Calculated properties

We ran r2SCAN on Ti substituting for C in orthorhombic silicon carbodiimide nitride [Aea2, orthorhombic] and found that its shortest Ti–N bond length, q = +2 is 1.78 Å, its titanium displacement from the lattice site in the +2 charge state is 2.04 Å, its shortest Ti–N bond length, q = +1 is 1.73 Å, its titanium displacement from the lattice site in the +1 charge state is 1.85 Å, its shortest Ti–N bond length, q = 0 is 1.74 Å and its titanium displacement from the lattice site in the 0 charge state is 1.14 Å.